* ordered ZnS0.5Se0.5 (Amm2): rev-vdW-DF2 crystal density 5.015 g/cm³, mean nearest-neighbour (NN) spacing 2.483 Å, lattice parameter a 3.589 Å, lattice parameter b 3.568 Å, c-axis length 12.50 Å, mean first-shell distance at the Zn site 2.536 Å